formula, space group, case, theory, remark, result
monoclinic ZrO2, "P2_1/c, no. 14", "substitutional Pt impurity at the Zr site (Pt_Zr), charge +2, spin 1, about C1 symmetry, nucleus: Pt with 6 O at 1.93 to 1.98 Å, part of the defect, 1.96 Å from the atom with the most spin", hybrid DFT (HSE06), "transition-metal guests' couplings missed their lab check; a lower, rearranged state exists; much of the isotropic part may be the PAW potential's error; the orbital term is left out, and may be large", isotropic ¹⁹⁵Pt hyperfine coupling a -527 MHz
4H-SiC, -, "Pt interstitial (Pt_i), 4H polytype, charge -1, spin 1/2, about C1 symmetry, nucleus: Pt with 3 C at 2.01 to 2.30 Å and 5 Si at 2.13 to 2.60 Å, part of the defect, 2.13 Å from the atom with the most spin", PBEsol on HSE06 geometries, transition-metal guests' couplings missed their lab check, isotropic ¹⁹⁵Pt hyperfine coupling a -39.9 MHz; axial ¹⁹⁵Pt hyperfine coupling b (A∥ = a + 2b) 20.3 MHz
rutile (TiO2), -, "substitutional Pt impurity at the Ti site (Pt_Ti), charge -1, spin 1/2, about D2h symmetry, nucleus: Pt with 6 O at 2.02 to 2.08 Å, part of the defect and with the most spin", r²SCAN on HSE06 geometries, "transition-metal guests' couplings missed their lab check; much of the isotropic part may be the PAW potential's error; the orbital term is left out, and may be large; in a test radical the isotropic part was over 25% off the all-electron value", isotropic ¹⁹⁵Pt hyperfine coupling a -278 MHz
GaAs, -, "substitutional Pt impurity at the Ga site (Pt_Ga), charge -2, spin 1/2, about Cs symmetry, nucleus: Pt with 4 As at 2.41 to 2.42 Å, part of the defect and with the most spin", r²SCAN on HSE06 geometries, "transition-metal guests' couplings missed their lab check; much of the isotropic part may be the PAW potential's error; the orbital term is left out, and may be large; in a test radical the isotropic part was over 25% off the all-electron value", isotropic ¹⁹⁵Pt hyperfine coupling a -4.44 MHz